compound; space group; case; theory; remark; isotropic hf interaction constant a of ⁶⁹Ga [MHz]; ⁶⁹Ga anisotropic hyperfine parameter b (A∥ = a + 2b) [MHz]
wurtzite gallium mononitride; P63mc; defect pair of Ca on the Ga site and Cd on the Ga site, charge +1, spin 3/2, about C1 symmetry, nucleus: Ga with 4 N at 1.91 to 1.94 Å, 5.45 Å from the atom with the most spin; HSE06; "a state with opposed spins is lower; the ground state is unsure; the isotropic part lacks core polarization"; -31.7; -0.39